[LDA] Ti2Ag [I4/mmm], (101) surface, 11.3 Å film: DOS near E_F (about ±0.2 eV) = 1.132 states/eV per atom
[HSE] Ag7Cu2(100) [P-1], slab thickness = 14.4 Å (remark: doubtful: a label or description may not fit the structure that was computed): DOS near E_F (about ±0.2 eV) = 0.219 states/eV per atom
[GGA-PBEsol] CoPt2Ni(11-20) [R-3m], slab thickness = 5.3 Å: DOS near E_F (about ±0.2 eV) = 1.371 states/eV per atom, degree of spin polarisation around E_F = -64.58 %, maximum local spin moment = 2.084 μ_B
[r²SCAN] Ca2AgIn [Pmma] (remark: doubtful): DOS near E_F (about ±0.2 eV) = 0.580 states/eV per atom
[HSE] Ta5Nb4Pd [P4/mmm], (110) surface, 9.3 Å film: DOS near E_F (about ±0.2 eV) = 0.759 states/eV per atom
[AM05] Ti3Ni2Si4(001) [C2/m], slab thickness = 13.6 Å: DOS near E_F (about ±0.2 eV) = 0.608 states/eV per atom
[GGA-PBEsol] Hf4ZrC2N3 [C2/m]: DOS near E_F (about ±0.2 eV) = 0.233 states/eV per atom
[HSEsol] Zr4Zn2S(100) [C2/m], slab thickness = 8.9 Å: DOS near E_F (about ±0.2 eV) = 0.816 states/eV per atom
[WC] ZrNb4Mn5 [P4/mmm]: DOS near E_F (about ±0.2 eV) = 0.577 states/eV per atom
[HSE] ordered Sr0.375Ca0.625(11-20) [R-3m], slab thickness = 6.0 Å (remark: doubtful): DOS near E_F (about ±0.2 eV) = 1.469 states/eV per atom
[OFR2] NiAgBi2 [P-3m1], (11-20) surface, 12.9 Å film (remark: doubtful): DOS near E_F (about ±0.2 eV) = 0.455 states/eV per atom
[GGA-PBEsol] BaNiSb(001) [P213], slab thickness = 3.4 Å (remark: doubtful): DOS near E_F (about ±0.2 eV) = 0.962 states/eV per atom